At the r2SCAN meta-GGA level, lead selenite (PbSeO₃) in P2₁/c shows a mean Bader atomic volume of lead of 21.8 Å^3, a mean Bader atomic volume of selenium of 14.8 Å^3 and a mean Bader atomic volume of oxygen of 14.5 Å^3.
At the HSE06 hybrid DFT level, Sr2ZrVO6 in P-1 shows a calculated Eg (direct) of 2.55 eV.
At the r2SCAN meta-GGA level, Nb₂CaKO₆F in Imma shows a hole effective mass along the b axis of 1.9 m_e, a hole effective mass along the c axis of 2.5 m_e and an effective hole mass parallel to a of 4.2 m_e.
According to r2SCAN meta-GGA, Li₂BaTiS₄ (lithium barium titanium sulfide) in I4̄2m has an atomic volume of 23.1 Å3/atom.
At the r²SCAN+rVV10 level, Ag₃SnTe₃ (silver tin telluride) in R3̄ shows a Drude plasma energy ħΩ_p of 2.20 eV, a Fermi velocity vF (rms) of 4.59 ×10⁵ m/s, a product of resistivity and mean free path of 50.0 ×10⁻¹⁶ Ω m², a minimum plasma energy ħω_p of 1.54 eV, a plasma frequency along the direction where it is highest of 2.46 eV and a product of bulk resistivity and mean free path (ρ0λ) along the optimal axis of 41.6 ×10⁻¹⁶ Ω m².
According to r2SCAN meta-GGA, CuAu6Al in Cmmm has an Al NQCC (absolute value) of 6.02 MHz and a highest nuclear quadrupole resonance frequency of aluminum of 1.81 MHz.
According to r2SCAN meta-GGA, AlRb₂HF₄ in P4/mmm has a Vzz at the Rb nucleus of -4.24 ×10²¹ V/m², a η of the EFG at Rb of 0.89, a Rb NQCC (absolute value) of 13.7 MHz, a highest nuclear quadrupole resonance frequency of rubidium of 7.69 MHz, a Vzz at the Al nucleus of 1.63 ×10²¹ V/m² and a η of the EFG at Al of 0.00.
According to r2SCAN meta-GGA, Hf₂FeRu intermetallic in P4/mmm has a Drude plasma energy ħΩ_p of 3.53 eV, a Fermi velocity vF (rms) of 5.31 ×10⁵ m/s, a product of resistivity and mean free path of 22.6 ×10⁻¹⁶ Ω m², a minimum plasma energy ħω_p of 3.27 eV, a plasma frequency along the direction where it is highest of 4.01 eV and a product of bulk resistivity and mean free path (ρ0λ) along the optimal axis of 18.2 ×10⁻¹⁶ Ω m².